Calculated properties

Task: estimate the r2SCAN meta-GGA result for a Zn atom (bonded to 5 O and 1 H; to 6 O without the defect; 1.72 Å from the defect) at interstitial H (charge -1; as H on metal; nearest metals Zn at 1.7 Å, Zn at 1.7 Å, Zn at 2.6 Å, Zn at 2.7 Å and Zn at 2.9 Å) in non-crystalline In-Zn oxide of metal composition In:Zn = 1:2 (remark: such values missed their lab check; a learned potential made the glass; usually not the lowest form at this charge; includes a lasting rearrangement of the glass).
Answer: ⁶⁷Zn quadrupole coupling C_Q (eQV_zz/h) -22.4 MHz and quadrupole asymmetry parameter η 0.67

Task: estimate the DD-r²SCAN result for vanadium replacing B in cubic BN (space group F-43m, no. 216) (spin state with total moment 0 μB for defect charge +2 and 1 μB for defect charge +1).
Answer: trap level E_t − E_v (2+/1+) 0.52 eV and trap depth E_c − E_t (2+/1+) 6.16 eV

Task: estimate the PBEsol on r²SCAN+rVV10 geometries result for a short-circuited TiN(111)/Al0.67Sc0.33N(0001)/TiN(111) capacitor with a wurtzite film and Ti-terminated electrodes (8 cation planes thick, ordered alloy with zigzag chains of the rarer cation, rock-salt TiN strained to fit the film, single domain, with Y in place of all the outermost cations at its top interface) (remark: not checked against measurements; the electrode is strained by up to 5.6%; an interface reacted).
Answer: excess energy of the P↑ state over the P↓ state 0.44 J/m²

Task: estimate the ωB97M-V/SMD//B3LYP-D4 with 12 explicit outer waters and a learned potential's vibrations result for the aqueous conversion of [Ce(C6H4O2)2(OH)(H2O)]²⁻ (octahedral, doublet, ligand bound by 4 phenolic O) to [Ce(C6H4O2)2(OH)(H2O)3]²⁻ (capped octahedral, doublet, ligand bound by 3 phenolic O) (balanced by liquid water; ligand, in any protonation state: catecholate) (remark: not checked against measurements; unsure by about 10 kJ/mol).
Answer: standard Gibbs energy change at 25 °C 18.0 kJ mol⁻¹

Task: estimate the RPBE//r²SCAN+rVV10 result for the ligand transfer F* + Ga(NMe2)3 → NMe2* + GaF(NMe2)2, which hands NMe2 to a top Al atom (originally bonded to 2 O and 2 F) on non-crystalline Al2O3 with 7.2 F atoms per square nanometre (1.11 nm² slab cell) (remark: r2SCAN+rVV10 missed its lab check on barriers; a higher saddle may lie on the way; one patch of a glass that a learned potential made; the surface is metastable, as it has a lower form).
Answer: E_a from the adsorbed state 1.07 eV, ΔE_TS (relative to the separated reactants) 0.61 eV, backward barrier from the adsorbed product state 0.30 eV and overall barrier including desorption (largest rise from any state to a later one) 1.07 eV

Q: What does TASK give for an Al vacancy near the interface of pseudomorphic Al0.5Ga0.5N on GaN(0001) (4.1 Å into the Al0.5Ga0.5N from interface 1, the Ga face, (0001), of GaN against Al0.5Ga0.5N, at a site bonded to 4 N) (remark: one site in one model; the defect moves or rebonds away from this site; not converged with the cell's size; the same calculation in HSE06 missed its lab check)?
A: The E_t − E_v (+3/0), GaN is 0.15 eV.

Task: estimate the DD-PBE0 on HSE06 geometries result for Si on Zr's site next to Ti on Zr's site in monoclinic ZrO2 (space group P21/c) (charge -1, spin 1/2, about C1 symmetry, nucleus: Zr with 7 O at 2.07 to 2.25 Å, 3.37 Å from the atom with the most spin) (remark: not checked against measurements).
Answer: ⁹¹Zr quadrupole coupling constant C_Q -25.5 MHz

Task: estimate the harmonic transition-state theory on RPBE//rev-vdW-DF2 result for the reaction Ru(CH2CHCHCH2)(PhEt)* → Ru(cyclo[C(CHCH3)CHCHCHCHCH])(CH2CHCHCH2)* + H* on Ru(0001) precovered with 7.5 O per nm² (1.59 nm² cell, PhEt: ethylbenzene) (remark: an adsorbate's ring lies on the surface, and has nearly left its metal; an adsorbed state may be short-lived; may be too fast, as any rise to the separated fragments isn't counted; the reactant is unbound in this method, so this means little).
Answer: base-10 logarithm of the forward reaction rate constant in s⁻¹ at 200 °C 8.3, base-10 logarithm of the forward reaction rate constant in s⁻¹ at 300 °C 9.1 and base-10 logarithm of the forward reaction rate constant in s⁻¹ at 400 °C 9.6

Q: What does rev-vdW-DF2 give for the reaction N2* → 2 N* on Si-terminated tetragonal WSi2(112) precovered with 14.5 Si per nm² (slab cell with a surface area of 1.24 nm²) (remark: this method missed its lab check on clean surfaces' barriers; the barrier may be far too high, as the path may not begin at the reactant's lowest pose; the search may have missed a lower arrangement of the layer)?
A: The activation energy of the reverse reaction from the separately adsorbed products is 4.13 eV, the TS energy vs. gas-phase reactant is 0.68 eV and the TS energy shift, covered minus clean surface, gas-referenced is -0.22 eV.

Q: What does r2SCAN meta-GGA give for P42/nmc tetragonal ZrO2 containing 6.25% tin on the metal sites (on a (111) polar-phase template at 0% epitaxial strain, in its own energetically favored orientation, one Zr30Sn2O64 quasirandom configuration) (remark: the same calculation in r2SCAN+rVV10 missed its lab check)?
A: The total energy relative to the ferroelectric orthorhombic (Pca2_1) film is 28.3 meV per formula unit.

Task: estimate the transition-state theory on r²SCAN+rVV10 result for an individual oxygen adatom on the surface of monolayer 1T-PtS2 (remark: this method missed its lab check on barriers; the prefactor is assumed, and may be tenfold off).
Answer: site-to-site jump frequency per path along the easiest direction at 25 °C 6.9e-30 s⁻¹, site-to-site jump frequency per path along the easiest direction at 100 °C 2.3e-21 s⁻¹, site-to-site jump frequency per path along the easiest direction at 250 °C 1.3e-11 s⁻¹ and site-to-site jump frequency per path along the easiest direction at 400 °C 3.7e-06 s⁻¹

Q: What does r²SCAN on HSE06 geometries give for Co replacing Si (CoSi) in sinoite (Si2N2O) (charge -2, spin 3/2, about C1 symmetry, nucleus: N with 2 Si at 1.65 Å and 1 Co at 1.96 Å, 1.96 Å from the atom with the most spin, the lower in isotropic coupling's size of 2 such)?
A: The spin-up minus spin-down electron count in the atom's Voronoi cell is 0.073 electrons.